Computed values

Q: What does HISS give for the (11$\bar{2}$0) face of KCuTe (P$\bar{6}$m2) (15.4 Å thick layer)?
A: The ionization potential is 4.49 eV.

Q: What does r2SCAN+rVV10 give for the (001) face of TiMnO$_{4}$ (P2/c) (4.9 Å thick layer) (remark: not the ground state)?
A: The ionization potential is 6.99 eV.

Task: estimate the r²SCAN result for the (100) face of MgHg$_{2}$Zn$_{2}$Te$_{5}$ (I$\bar{4}$m2) (6.7 Å thick layer).
Answer: ionization potential 5.15 eV

Q: What does PBEsol+D3 give for the (100) face of Al$_{6}$AsSb$_{5}$ (C2) (19.3 Å thick layer)?
A: The ionization potential is 4.83 eV.